Zr2AuGa in Cmmm was studied in rev-vdW-DF2, where its density of states within about 0.2 eV of the Fermi level equals 0.807 states/eV per atom and its mean Fermi velocity equals 4.411 10⁵ m/s.